Computed values

C16H32CuN14O6 (space group P-1) was studied in HSE06, where its calculated bandgap equals 4.1 eV. AgCaF6 (space group P-1) was studied in r²SCAN shifted to the HSE06 gap, where its refractive index at 589 nm in a direction 48° from the a axis equals 1.93, its refractive index for 589 nm light polarised at an angle of 42° to the b-axis equals 1.97 and its n at 589 nm along the indicatrix axis 51° from the crystallographic c axis equals 4.43. GaCuPtHf (space group F-43m) was studied in r2SCAN, where its reflectance (λ = 450 nm) equals 43 %, its reflectance (λ = 550 nm) equals 47 %, its reflectance (λ = 633 nm) equals 64 % and its reflectance (λ = 650 nm) equals 64 %. Within r2SCAN, AlKCs2H6 (space group Fm-3m) is found to have a heat of formation of -0.3 eV per atom. Within r2SCAN, Ti3CO3 (space group P21/m) is found to have a minimum Ti–O interatomic distance of 1.94 Å and a minimum Ti–C interatomic distance of 2.07 Å. SrLaPt4 (space group F-43m) was studied in r2SCAN, where its interband contribution to ε_2 at 3 eV equals 16 and its interband contribution to ε_2 at 5 eV equals 8.1. InCo2Nb2 (space group Cmmm) was studied in r2SCAN, where its heat of formation equals 0.0 eV per atom. Sc4GeSiC (space group Cmcm) was studied in r2SCAN, where its interband contribution to ε_2 at 0.5 eV equals 21, its interband contribution to ε_2 at 0.75 eV equals 25, its interband contribution to ε_2 at 1 eV equals 18, its interband contribution to ε_2 at 1.25 eV equals 16, its interband contribution to ε_2 at 1.5 eV equals 17 and its interband contribution to ε_2 at 2 eV equals 19. Within r²SCAN+rVV10, AcBiAs2 (space group Pm) is found to have an electron effective mass m_e* along the b direction of 0.12 m0, an electron effective mass m_e* along the a direction of 0.22 m0 and an effective mass of electrons along the ab-plane normal of 0.54 m0. GaAuV2 (space group P4/nmm) was studied in r2SCAN, where its real part ε_1 of the complex permittivity for 633 nm light equals 15 and its imaginary permittivity ε″ at 633 nm equals 21. Zn4AgCa5 (space group P4/mmm) was studied in r2SCAN, where its Fermi-level DOS projected onto Ca 3d orbitals (per eV per Ca atom) equals 0.65, its Fermi-level DOS projected onto Ag 4d orbitals (per eV per Ag atom) equals 0.027 and its Fermi-level DOS projected onto Zn 3d orbitals (per eV per Zn atom) equals 0.005. In3Ag3Sr (space group Pmmn) was studied in r2SCAN, where its principal EFG component V_zz at the Sr site equals -0.58 ×10²¹ V/m², its asymmetry parameter of the electric field gradient at Sr equals 0.85, its Sr quadrupolar coupling magnitude equals 4.31 MHz and its highest NQR transition frequency for Sr equals 0.675 MHz.